DFT results

r2SCAN gives Sn₄CdZn₃Ba₄ (space group Imm2, #44) an average bond length from Cd to its 3 closest atoms of 2.808 Å.
HSE06 predicts that ZnCd3Al4As4O4 (space group P1) has an average bond length from Cd to its 3 closest atoms of 2.324 Å.